Calculated properties

| Compound | Case | Functional | Remark | Shortest nonbonded distance from adsorbate H to surface Cl [Å] | Largest change in C-H bond length on adsorption [Å] | Largest change in C-C bond length on adsorption [Å] |
|---|---|---|---|---|---|---|
| C2H4 on mono-Cl-terminated Si(100)-(2×1), both dimer atoms carrying one Cl each | coverage 0.85 per nm², intact | r²SCAN+rVV10 | at best metastable, as a reacted form is lower in r2SCAN+rVV10 | 3.04 | -0.001 | 0.000 |